compound	system	functional	remark	E<sub>seg</sub>,min (from a bulk Cu substitutional site, negative if bound) [eV]
P at the Σ5 symmetric tilt grain boundary on the (210) plane with [001] tilt axis in fcc Cu	1 solute atom per 0.86 nm²	RPBE	the same calculation in r2SCAN missed its lab check	-0.79